Calculated properties

rev-vdW-DF2//r2SCAN+rVV10 gives the reaction Mo(CO)6 → Mo(CO)5* + CO at a full inhibitor layer of pivalic acid (bound by tBuCOOH + OH* → C5H9O2* + H2O; 2.8 per nm²) on a-SiO2 (4.1 OH/nm²) (1.45 nm² surface unit cell) (remark: not checked against measurements; one patch of a glass that a learned potential made; the slab has a lower form) an ETS − E(separated reactants) of 1.74 eV, an energy barrier with respect to the adsorbed state of 2.22 eV, a TS energy on the inhibited surface relative to that on the uninhibited surface, each at its best site of 1.22 eV, a reaction energy to the adsorbed products, relative to the separated reactants of 1.43 eV and an E(separated products) − E(separated reactants) of 1.60 eV.